[DFT (r2SCAN)] In4P2AsSb (P3m1), Ge replacing In (next to 3 P and 1 Sb), 1 in every 16 substituted: a-axis lattice constant = 4.316 Å, c lattice constant = 14.12 Å, average nearest-neighbor distance at the 4-coordinate dopant site = 2.564 Å, atomic volume change ΔΩ/Ω_0 = -0.719 %